Hg3ZrSe2Cl6 in P21/c, Ga substituting for Hg (site 1 of 2), 1 in 6
functional: optB86b-vdW
net μ$_{spin}$ per cell: 0.967 μB
maximum spin magnetic moment on a single atom: 0.226 μB

AlGaZnS$_4$ in I$\bar{4}$, copper-for-zinc substitution, substitution level 1/5
functional: MS-PBEl
net μ$_{spin}$ per cell: 1 μB
maximum spin magnetic moment on a single atom: 0.435 μB